Task: estimate the HISS result for interstitial O atom in the vicinity of the a-Al2O3/a-InGaZnO4 interface (on the a-InGaZnO4 side, 4.4 Å from interface 1, bonds: 2 O at charge +2, 2 Ga and 1 Zn at charge -2) (remark: one site in one model; a metastable level in HSE06; the defect moves or rebonds away from this site; not converged with the cell's size; the same calculation in HSE06 missed its lab check).
Answer: Fermi level above the amorphous InGaZnO4 VBM at which charge states 0 and -1 have equal formation energy 2.49 eV

Q: What does TASK on r²SCAN geometries give for GaSb (F-43m) with Ge on 6.25% of the Sb sites (1.1×10²¹ cm⁻³) (periodic array of neutral dopants, at the undoped r2SCAN+rVV10 lattice, no spin-orbit coupling) (remark: not checked against measurements)?
A: The Fermi level depth below the valence band maximum (undoped host, rigid-band approximation, same hole concentration) is 0.415 eV and the Fermi-level density of states N(EF) for the same number of holes in rigid host bands is 4.5e+21 per eV per cm³.